DFT results

According to r²SCAN+rVV10, LiAgSiS₃ (C222₁, #20) has a shear modulus of elasticity of 16 GPa and a modulus of elasticity of 43 GPa.
According to r²SCAN, Ni7Be5 (P-3m1) has a shear modulus of elasticity of 99 GPa and a modulus of elasticity of 256 GPa.